Computed values

ZrSiO4 (space group I41/amd), N on O's site next to N on O's site, charge -1, spin 1/2, about C1 symmetry, nucleus: N with 1 Si at 1.71 Å and 2 Zr at 2.16 to 2.26 Å, part of the defect and with the most spin by HSE06 (remark: this charge is never the stable one) => isotropic hyperfine parameter A_iso of ¹⁴N 22.1 MHz, ¹⁴N anisotropic hyperfine constant b (A∥ = a + 2b) 35.4 MHz, ¹⁴N NQCC 5.46 MHz, η 0.27, spin-up minus spin-down electron count in the atom's Voronoi cell 0.783 electrons, integrated s spin density inside the atomic PAW sphere 0.017 electrons
clean AlN(10-10) surface, ordered monolayer of the alcohol C12H26O (R-OH → RO* + H*, R = dodecyl, H* on a surface anion), coverage 3.24 molecules nm⁻², 1 per surface cell by rev-vdW-DF2 (remark: this kind of calculation missed its lab check) => monolayer height, measured from the uncoated surface's highest atom to the molecules' highest atom with H omitted 10.5 Å